{"formula": "triclinic MgZnCdSe3", "sg": "P1, #1", "xc": "DFT (PBEsol)", "εs": 9}
{"formula": "monoclinic AgInSe2O8", "sg": "C2/m, #12", "xc": "DFT (PBEsol)", "remark": "doubtful", "εs": 10}
{"formula": "trigonal KNaSbH", "sg": "P3m1, #156", "xc": "DFT (PBEsol)", "εs": 13}
{"formula": "anatase-type ZrO2", "experiment": "ZrO2 (phase not stated): static permittivity = 25 (gate dielectric)", "xc": "r²SCAN+D3(BJ)", "εs": 15}
{"formula": "monoclinic AlSiP", "sg": "Cm, #8", "xc": "DFT (r2SCAN)", "εs": 10}
{"formula": "rhombohedral CdSiF6", "sg": "R-3, #148", "xc": "DFT (PBEsol)", "εs": 6}
{"formula": "Na3Ag2AuF6", "sg": "C2/m", "xc": "r²SCAN+D3(BJ)-ATM", "εs": 5}
{"formula": "tetragonal B2GaAl2N5", "sg": "I-4m2, #119", "xc": "DFT (PBEsol)", "εs": 11}